r2SCAN gives TiAl2Ge (space group I4/mmm, no. 139) a resistivity times mean free path along worst axis of 18.9 ×10⁻¹⁶ Ω m².

r2SCAN gives YZrZn17 (space group R3m, no. 160) a states at the Fermi level per eV per atom of its element (Y 4d) of 0.59, a states at the Fermi level per eV per atom of its element (Zr 4d) of 0.74 and a states at the Fermi level per eV per atom of its element (Zn 3d) of 0.005.

r2SCAN gives Pt2ZrO6 (space group P-31m) an elastic constant (C11) of 388 GPa, an elastic constant (C12) of 197 GPa, an elastic constant (C13) of 183 GPa, an elastic constant (C33) of 219 GPa, an elastic constant (C44) of 133 GPa and an elastic constant (C15) of 6.4 GPa.

HSE06 predicts that ZnSnAs2 (space group R3m, no. 160) has a calculated band gap with spin-orbit coupling of 0.00 eV. In the lab, ZnSnAs2 (I-42d) shows a band gap of 0.7 eV.